First-principles data

With DFT (r2SCAN), we obtain for N in Pa-3 a median of the optical transition energies of 12.15 eV.
Calculations on orthorhombic NiGe in Pnma ([100]–[001] shear strain: +3.6%) with DFT (LDA) yield a calculated energy band gap of 0.0 eV.
Calculations on Ca2AuP (calcium gold phosphide) in R3m with WC yield a V/N of 26 A^3/atom.
With DFT-PBEsol, we obtain for intermetallic Ti4VGa3 in I4/mmm a lowest zone-center optical phonon frequency (negative if imaginary) of 115.2 1/cm.
Calculations on scheelite-type SrZnF4 ((100)-plane biaxial strain: +1%) with DFT (r2SCAN) yield a calculated energy band gap of 5.9 eV.
With hybrid DFT (HSE06), we obtain for CdZn7O8 (cadmium zinc oxide) in P3m1 a calculated smallest valence-to-conduction band gap at the same k-point of 2.188 eV.
Calculations on HfTaSnS6 (hafnium tantalum tin sulfide) in Cm with hybrid DFT (HSE06) yield a calculated energy band gap of 0.0 eV.
With DFT-PBEsol, we obtain for Eu3Sn2Se2Te3 in C2/m (in the Cd3Sn2Se2Te3 lattice) (remark: doubtful) a mean density of states in a window of roughly ±0.2 eV centred on E_F of 1.113 states/eV per atom.